crystal; system; method; remark; result
amorphous Si3N4 with 4.3 NH2 and 4.3 NH per nm²; "reaction [C5H7O2]* + HfCp2Me2 → Me* + [C5H7O2]Hf(C5H5)2Me (HfCp2Me2 = bis(cyclopentadienyl)dimethylhafnium) at a full inhibitor layer of acetylacetone (enol) (bound by Hacac + NH2* → C5H7O2* + NH3; 3.4 per nm²), 1.16 nm² cell, gas at 10 Pa"; transition-state theory on r²SCAN+rVV10; "not checked against measurements; from a constrained structure, not a true saddle; its edge-sharing tetrahedra may be unusually reactive; one patch of a glass that a learned potential made; the slab has a lower form; with estimated vibrations"; "Arrhenius activation energy for reaction from the adsorbed state (250 °C) 5.11 eV; log10(A / s⁻¹) for the reaction from the adsorbed state at 250 °C 10.9; log10 of the forward rate constant from the adsorbed state (s⁻¹) at 250 °C -38.3; base-10 logarithm of the reactive sticking coefficient, 250 °C -49.9"
clean ruthenium (0001) surface; "reaction [CH2O3S]H* + RuO4 → [CH2O3S]ORuO2(OH)* at a full inhibitor layer of methanesulfonic acid (bound by MeSO3H → CH3SO3* + ½ H2; 5.7 per nm²), A = 1.57 nm², P = 10 Pa"; transition-state theory on r²SCAN+rVV10; "not checked against measurements; each molecule is taken to wait as the bound ion; the adsorbed precursor is ionized, so this holds only at about one per cell; with estimated vibrations"; "Arrhenius activation energy for reaction from the adsorbed state (250 °C) 1.30 eV; log10(A / s⁻¹) for the reaction from the adsorbed state at 250 °C 11.4; log10 of the forward rate constant from the adsorbed state (s⁻¹) at 250 °C -1.1"
methylated amorphous SiO2 with 2.8 Si-CH3/nm² and 1.4 OH/nm² (model of SiOCH); "reaction C4H12NSi* + H2O → C4H13NOSi + H* at a full inhibitor layer of bis(dimethylamino)dimethylsilane (bound by SiMe2(NMe2)2 + H* → SiC4H12N* + C2H7N; 0.7 per nm²), A = 1.45 nm², P = 10 Pa"; transition-state theory on HSE06-D3(BJ)//r²SCAN+rVV10; "r2SCAN+rVV10 missed its lab check on layers' densities and losses; one patch of a glass that a learned potential made; the slab may have a lower form"; "Arrhenius activation energy for reaction from the adsorbed state (250 °C) 1.65 eV; log10 of the forward rate constant from the adsorbed state (s⁻¹) at 250 °C -6.1; log10 k_r (reverse reaction, k_r in s⁻¹) at 250 °C -3.6; E_a for desorption of the gaseous product (Arrhenius, 250 °C) 0.82 eV; decadic logarithm of the rate constant for release of the gaseous product from the surface in s⁻¹ at 250 °C 10.3; base-10 logarithm of the reactive sticking coefficient, 250 °C -18.8"
bare TiN(100); "reaction RuO4 → RuO3* + O* at a full inhibitor layer of butanethiol (bound by BuSH → C4H9S* + ½ H2; 5.6 per nm²), less one molecule per cell,, 1.78 nm² cell, gas at 10 Pa"; transition-state theory on optB88-vdW//r²SCAN+rVV10; "not checked against measurements; from a constrained structure, not a true saddle; its electronic state is in doubt; the adsorbed precursor is ionized, so this holds only at about one per cell; the inhibitors move aside, over an unknown barrier; the reference layer relaxed to a lower form; the top may be a constrained point on the way into the layer; with estimated vibrations"; "Arrhenius activation energy for reaction from the adsorbed state (250 °C) 0.55 eV; log10 of the forward rate constant from the adsorbed state (s⁻¹) at 250 °C 6.8"
non-crystalline HfO2 with 6.7 surface OH groups per square nanometer; reaction OH* + aniline → NHPh* + H2O, A = 1.19 nm², P = 10 Pa; transition-state theory on r²SCAN+rVV10; "this method missed its lab check on sticking probabilities; one patch of a glass that a learned potential made"; "Arrhenius activation energy for reaction from the adsorbed state (250 °C) 0.95 eV; log10(A / s⁻¹) for the reaction from the adsorbed state at 250 °C 13.2; log10 of the forward rate constant from the adsorbed state (s⁻¹) at 250 °C 4.1; log10 k_r (reverse reaction, k_r in s⁻¹) at 250 °C 13.0; base-10 logarithm of the reactive sticking coefficient, 250 °C -4.0"
Cu native-oxide surrogate, Cu2O(100) with 5.6 bridging OH per square nanometer; reaction O-H* + Hf(MeCp)2Me(OMe) → O-Hf(MeCp)2Me* + MeOH (Hf(MeCp)2Me(OMe) = methoxo(methyl)bis(methylcyclopentadienyl)hafnium), A = 1.43 nm², P = 10 Pa; transition-state theory on r²SCAN+rVV10; this method missed its lab check on sticking probabilities; "Arrhenius activation energy for reaction from the adsorbed state (250 °C) 0.49 eV; log10(A / s⁻¹) for the reaction from the adsorbed state at 250 °C 11.3; log10 of the forward rate constant from the adsorbed state (s⁻¹) at 250 °C 6.6; log10 k_r (reverse reaction, k_r in s⁻¹) at 250 °C 10.1; base-10 logarithm of the reactive sticking coefficient, 250 °C -2.2"
bare W(110); "reaction [C6H5N]H* + Mo(NtBu)2(NMe2)2 → [C6H5N]Mo(NtBu)2(NMe2)* + HNMe2 (Mo(NtBu)2(NMe2)2 = bis(tert-butylimido)bis(dimethylamido)molybdenum) at a full inhibitor layer of aniline (bound by aniline → C6H6N* + ½ H2; 2.0 per nm²), 1.48 nm² cell, gas at 10 Pa"; transition-state theory on r²SCAN+rVV10; "not checked against measurements; from a constrained structure, not a true saddle; with estimated vibrations"; "Arrhenius activation energy for reaction from the adsorbed state (250 °C) 0.27 eV; log10(A / s⁻¹) for the reaction from the adsorbed state at 250 °C 9.3; log10 of the forward rate constant from the adsorbed state (s⁻¹) at 250 °C 6.7; log10 k_r (reverse reaction, k_r in s⁻¹) at 250 °C 8.0; base-10 logarithm of the reactive sticking coefficient, 250 °C -3.0"
bare Cu(111); "reaction CoCp2 → C10H9Co* + H* (by C-H scission; CoCp2 = bis(cyclopentadienyl)cobalt) at a full inhibitor layer of acetylacetone (enol) (bound by Hacac → C5H7O2* + ½ H2; 2.7 per nm²), less one molecule per cell,, 1.48 nm² cell, gas at 10 Pa"; transition-state theory on optB88-vdW//r²SCAN+rVV10; "not checked against measurements; the inhibitors move aside, over an unknown barrier; with estimated vibrations"; "Arrhenius activation energy for reaction from the adsorbed state (250 °C) 1.18 eV; log10 of the forward rate constant from the adsorbed state (s⁻¹) at 250 °C -0.1; log10 k_r (reverse reaction, k_r in s⁻¹) at 250 °C 5.5; base-10 logarithm of the reactive sticking coefficient, 250 °C -5.7"
non-crystalline TiO2 with 4.1 surface OH groups per square nanometer; "reaction O-H* + Ru(tmm)(CO)3 → O-Ru(CO)3(tmm·H)* (Ru(tmm)(CO)3 = tricarbonyl(trimethylenemethane)ruthenium) at a full inhibitor layer of acetic acid (bound by AcOH + OH* → C2H3O2* + H2O; 4.1 per nm²), less one molecule per cell,, A = 1.46 nm², P = 10 Pa"; transition-state theory on r²SCAN+rVV10; "not checked against measurements; one patch of a glass that a learned potential made; with estimated vibrations"; "Arrhenius activation energy for reaction from the adsorbed state (250 °C) 1.01 eV; log10(A / s⁻¹) for the reaction from the adsorbed state at 250 °C 12.4; log10 of the forward rate constant from the adsorbed state (s⁻¹) at 250 °C 2.7; log10 k_r (reverse reaction, k_r in s⁻¹) at 250 °C 1.0; log10 of the gross forward rate per site in s⁻¹ at 250 °C, not corrected for the reverse reaction -4.2"
hydroxylated m-ZrO2(-111), bridging OH coverage 4.5 nm⁻²; "reaction O-H* + Ru(EtCp)2 → O-Ru(EtCp)* + EtCpH (Ru(EtCp)2 = bis(ethylcyclopentadienyl)ruthenium) at a full inhibitor layer of ethanol (bound by EtOH + OH* → C2H5O* + H2O; 4.5 per nm²), less one molecule per cell,, A = 1.33 nm², P = 10 Pa"; transition-state theory on HSE06-D3(BJ)//r²SCAN+rVV10; "not checked against measurements; with estimated vibrations"; "Arrhenius activation energy for reaction from the adsorbed state (250 °C) 2.43 eV; log10 of the forward rate constant from the adsorbed state (s⁻¹) at 250 °C -10.9; log10 k_r (reverse reaction, k_r in s⁻¹) at 250 °C 8.7; E_a for desorption of the gaseous product (Arrhenius, 250 °C) 0.88 eV; decadic logarithm of the rate constant for release of the gaseous product from the surface in s⁻¹ at 250 °C 11.5; base-10 logarithm of the reactive sticking coefficient, 250 °C -20.5"
non-crystalline Al2O3 with 7.2 surface OH groups per square nanometer; "reaction O-H* + AlMe2(OiPr) → O-AlMe2* + iPrOH (AlMe2(OiPr) = isopropoxodimethylaluminium) at a full inhibitor layer of acetylacetone (enol) (bound by Hacac + OH* → C5H7O2* + H2O; 3.6 per nm²), less one molecule per cell,, A = 1.11 nm², P = 10 Pa"; transition-state theory on rev-vdW-DF2//r²SCAN+rVV10; "not checked against measurements; from a constrained structure, not a true saddle; one patch of a glass that a learned potential made; the slab has a lower form; with estimated vibrations"; "Arrhenius activation energy for reaction from the adsorbed state (250 °C) 0.44 eV; log10 of the forward rate constant from the adsorbed state (s⁻¹) at 250 °C 9.7; base-10 logarithm of the reactive sticking coefficient, 250 °C -1.9"
clean molybdenum (110) surface; reaction HCOOH → CHO2* + H* (by C-H scission), A = 1.12 nm², P = 10 Pa; transition-state theory on optB88-vdW//r²SCAN+rVV10; r2SCAN+rVV10 missed its lab check on sticking probabilities; "Arrhenius activation energy for reaction from the adsorbed state (250 °C) 0.39 eV; log10 of the forward rate constant from the adsorbed state (s⁻¹) at 250 °C 9.9; log10 k_r (reverse reaction, k_r in s⁻¹) at 250 °C 4.9; base-10 logarithm of the reactive sticking coefficient, 250 °C 0.0"
(0001) surface of wurtzite CoO bearing 5.7 bridging OH groups per square nanometre, representing cobalt native oxide; "reaction Ru(EtCp)2 → C14H17Ru* + H* (by C-H scission, and then H2O leaves to the gas; Ru(EtCp)2 = bis(ethylcyclopentadienyl)ruthenium) at a full inhibitor layer of acetylacetone (enol) (bound by Hacac + OH* → C5H7O2* + H2O; 2.8 per nm²), less one molecule per cell,, A = 1.40 nm², P = 10 Pa"; transition-state theory on rev-vdW-DF2//r²SCAN+rVV10; "not checked against measurements; an unconfirmed saddle; this method nearly closes the oxide's gap; with estimated vibrations"; "Arrhenius activation energy for reaction from the adsorbed state (250 °C) 1.12 eV; log10 of the forward rate constant from the adsorbed state (s⁻¹) at 250 °C 2.1; log10 k_r (reverse reaction, k_r in s⁻¹) at 250 °C 12.1; base-10 logarithm of the reactive sticking coefficient, 250 °C -11.3"
bare C54-TiSi2(001); "reaction Ru(dmbd)(CO)3 → C9H9O3Ru* + H* (by C-H scission; Ru(dmbd)(CO)3 = tricarbonyl(2,3-dimethylbutadiene)ruthenium), 1.57 nm² cell, gas at 10 Pa"; transition-state theory on rev-vdW-DF2//r²SCAN+rVV10; "this method missed its lab check on sticking probabilities; other bonds change too; the slab has a lower form"; "Arrhenius activation energy for reaction from the adsorbed state (250 °C) 0.97 eV; log10 of the forward rate constant from the adsorbed state (s⁻¹) at 250 °C 2.2; log10 k_r (reverse reaction, k_r in s⁻¹) at 250 °C 9.8; base-10 logarithm of the reactive sticking coefficient, 250 °C 0.0"